Calculated properties

compound  symmetry  system  functional  remark  result
a-InGaO (In:Ga = 3:1)  -  Ga atom (neighbours O at 1.81, 1.84 and 1.89 Å; nearest metal In at 2.95 Å; 1.78 Å from the defect) with the most spin in its sphere at an O vacancy (charge +1; the missing O was bonded to 3 In and 1 Ga; nearest metals Ga at 1.8 Å, In at 2.3 Å, In at 2.4 Å, In at 3.2 Å and In at 3.7 Å)  r2SCAN  not checked against measurements; a learned potential made the glass; it may ionize in a larger cell; this method's Ga and In couplings were 30 to 70% too small in two measured radicals; the isotropic part lacks core polarization; this form is never the stable one in HSE06  isotropic hyperfine parameter for ⁶⁹Ga 1447 MHz; ⁶⁹Ga hyperfine tensor principal component with the smallest absolute value 1394 MHz; ⁶⁹Ga hyperfine principal value (intermediate in magnitude) 1396 MHz; ⁶⁹Ga hyperfine tensor eigenvalue of greatest magnitude 1552 MHz
clean W(110)  -  tetrakis(dimethylamido)hafnium adsorbed on a full inhibitor layer of bis(dimethylamino)dimethylsilane (bound by SiMe2(NMe2)2 → SiC4H12N* + C2H6N*; 1.3 per nm²), less one molecule per cell,, A = 1.48 nm², P = 10 Pa  transition-state theory on optB88-vdW//r2SCAN+rVV10  not checked against measurements; with estimated vibrations  log10 θeq of the intact molecule at 250 °C, neglecting reactions 0.0
melt-quenched amorphous InGaZnO4 (quench rate 3 K/ps)  -  Ga atom (neighbours O at 1.79, 1.84, 1.87 and 1.89 Å; nearest metal Zn at 2.90 Å; 4.47 Å from the defect) at an O vacancy (charge +1; the missing O was bonded to 1 Ga and 2 Zn; nearest metals Ga at 1.8 Å, Zn at 2.1 Å, Zn at 2.1 Å, Zn at 3.2 Å and Zn at 3.5 Å)  LAK on r2SCAN geometries  not checked against measurements; a learned potential made the glass; the isotropic part lacks core polarization; this form is never the stable one in HSE06  isotropic hyperfine parameter for ⁶⁹Ga 69.2 MHz; ⁶⁹Ga hyperfine tensor principal component with the smallest absolute value 65.5 MHz; ⁶⁹Ga hyperfine principal value (intermediate in magnitude) 65.7 MHz; ⁶⁹Ga hyperfine tensor eigenvalue of greatest magnitude 76.3 MHz
CH adsorbate on the Al/Sc-terminated Al3Sc(111) facet  -  -  rev-vdW-DF2  this method missed its lab check  formation energy w.r.t. CH4(g) + H2(g) 1.30 eV
PtMo  Pmma  -  RPBE + Boltzmann transport  the same calculation in r2SCAN missed its lab check  electron mean free path in the a direction at 295 K, as the ρλ product over the electron-phonon resistivity 4.03 nm; phonon-limited electron mean free path at 295 K along the b axis, calculated as ρλ divided by the phonon-limited resistivity 4.07 nm; c-axis electron mean free path at 295 K, ρλ/ρph 4.14 nm; current-weighted electron MFP along a at 295 K 4.71 nm; electron mean free path along [010], weighted by contribution to the current, at 295 K 5.18 nm; c-axis electron mean free path at 295 K (current-weighted average) 5.21 nm
slab model of the orthorhombic Pca21 ZrO2 (101) surface (free-standing, 8 cation layers)  -  polar c axis, coverage of 4 H2O per 37 Å² on each face  r2SCAN+rVV10  not checked against measurements; it may have no barrier to the lower form; only metastable  average bond length in cation layer 1 from the positive polar surface 2.128 Å; average bond length in cation layer 2 from the positive polar surface 2.134 Å; average bond length in cation layer 3 from the positive polar surface 2.138 Å; average bond length in cation layer 4 from the positive polar surface 2.129 Å; average bond length in cation layer 5 from the positive polar surface 2.136 Å; average bond length in cation layer 6 from the positive polar surface 2.131 Å
neutral loss of CO on electron ionization of gaseous Mo(C4H6)(CO)4 (products: Mo(C4H6)(CO)3⁺ + CO + 2 e⁻)  -  ligand: butadiene  ωB97M-V//ωB97X-D3(BJ)  not checked against measurements; far from the other functionals  thermodynamic threshold (T = 0 K) 8.45 eV
c-Si  -  substitutional Se dopant adjacent to interstitial Cl (Se_Si–Cl_i), charge +1, atom: Si with 3 Si at 2.34 to 2.37 Å and 1 Se at 2.45 Å, 2.5 Å from the defect  PBEsol ΔSCF on r2SCAN geometries  such values missed their lab check; one k-point can split like atoms by about 0.3 eV; the frozen core may make Si's shifts 10 to 20% too large  Si 2p BE shift vs. pristine crystal 0.73 eV
monoclinic HfO2  P2_1/c  Cr substituting for Hf (Cr_Hf), charge -2, spin 2, about C1 symmetry, nucleus: O with 3 Hf at 2.05 to 2.13 Å, 3.31 Å from the atom with the most spin  r2SCAN on HSE06 geometries  in a test radical the isotropic part was over 25% off the all-electron value  isotropic hyperfine parameter a for ¹⁷O -1.71 MHz; A_dip(¹⁷O) (A∥ = A_iso + 2A_dip) -0.60 MHz
electron-induced dipolar dissociation of gaseous SF3 into F⁻ and SF2⁺  -  -  CCSD(T)//ωB97X-D3(BJ)  not checked against measurements  thermodynamic threshold (T = 0 K) 9.03 eV
cubic Y2O3  Ia-3  N on O's site  HSE06  not checked against measurements  ZPL (e⁻ capture at q = 0) 3.22 eV; structural relaxation energy after a defect of charge 0 captures an electron 1.10 eV; ⟨ħω⟩ (e⁻ capture, initial q = 0) 52 meV; lower bound on the Huang–Rhys factor S for electron capture in charge state 0 21.2; classical barrier for nonradiative electron capture in the 0 charge state 1.03 eV; PL peak position for radiative electron capture by the 0 charge state 2.13 eV
the reaction NH2* → NH* + H* on Rh(211)  -  -  harmonic transition-state theory on RPBE//rev-vdW-DF2  -  log10 of the forward rate constant in s⁻¹ at 200 °C 0.1; log10 of the forward rate constant in s⁻¹ at 300 °C 2.4; log10 of the forward rate constant in s⁻¹ at 400 °C 4.0; log10 of the reverse reaction rate per site in s⁻¹ at unit coverages and 300 °C 4.4
α-cristobalite SiO2(101) surface with 4.9 single silanol groups/nm²  -  reaction O-H* + BMe3 → O-BMe2* + CH4 (first ligand exchange), simulation box cross-sectional area: 1.63 nm2  transition-state theory on HSE06-D3(BJ)//r2SCAN+rVV10  r2SCAN+rVV10 missed its lab check on barriers  log10 reaction rate (s⁻¹ per free site, from the gas, 1 Torr, 100 °C) -7.2; log10 reaction rate (s⁻¹ per free site, from the gas, 1 Torr, 200 °C) -5.7; log10 reaction rate (s⁻¹ per free site, from the gas, 1 Torr, 300 °C) -4.6; log10 reaction rate (s⁻¹ per free site, from the gas, 1 Torr, 400 °C) -3.9; log10(kf/s⁻¹) at 100 °C starting from the adsorbed pre-reaction complex -0.5; log10(kf/s⁻¹) at 200 °C starting from the adsorbed pre-reaction complex 1.9
Sc-doped tetragonal (P42/nmc) HfO2 with Sc on 12.5% of cation sites and compensating vacancies on 3.12% of O sites  -  on a (111) polar-phase template at -2% epitaxial strain, in its own energetically favored orientation, one Hf28Sc4O62 quasirandom configuration  PBEsol  not checked against measurements; the tetragonal cell is distorted, and is tetragonal only on average  calculated band gap (counting any defect levels) 4.25 eV
clean Mo(110)  -  C atom (bonded to 3 H and Si; one of 3 alike) of intact adsorbed SiMe3(NEt2), adsorption density 0.89 nm⁻²  r2SCAN on r2SCAN+rVV10 geometries  -  initial-state Bader charge of C (no core hole) -0.72 e; Bader charge on C in the core-hole state, including the charge of the hole -1.47 e; number of electrons gained by the adsorbate on core-hole formation from Bader analysis, which overestimates the charge transfer 0.41; max–min spread in initial-state C 1s chemical shifts among like atoms 0.12 eV
amorphous mixed oxide of indium, gallium and zinc in the atomic proportions 2:2:1  -  O atom (bonded to 4 In; 3.50 Å from the defect) at interstitial H (charge -1; as a hydroxyl; nearest metals Zn at 2.4 Å, In at 2.7 Å, In at 2.8 Å, Ga at 2.9 Å and In at 3.1 Å)  HSE06 on r2SCAN geometries  such values missed their lab check; a learned potential made the glass; metals trap two of the electrons, and in HSE06 such forms are almost never as stable as charge +1  C_Q (e²qQ/h) of ¹⁷O -1.58 MHz